formula, space group, system, method, remark, result
Si₃As₄, #215, "Vac_Si⁰, 28-atom host supercell", PBE+D3(BJ), -, computed largest spacing between adjacent energy levels near the Fermi level 0.385 eV; computed occupied-unoccupied gap 0.385 eV
Na₂MnCl₄, #55, "Vac_Cl⁰ (5-fold site), 28-atom host supercell", HSE06, "doubtful: the moment doesn't fit the electron count, so bands are partly filled on this k-mesh", computed largest spacing between adjacent energy levels near the Fermi level 4.329 eV; computed occupied-unoccupied gap 0.000 eV; cell spin magnetic moment 19.5 μB; maximum local spin moment 4.496 μB